DFT results

According to PET-OMAD-S (machine-learned potential), intermetallic Au6In5Bi (R32) (uniaxially strained by +4.5% along [1-100], zero transverse strain) has an energy relative to the unstrained cell of 11.66 meV/atom and a uniaxial stress, positive in tension of 3.529 GPa.
According to PBEsol+SOC, MnRhAs (manganese rhodium arsenide) (P-62m) (uud state) has a magnetic moment of 0.33 μB/atom.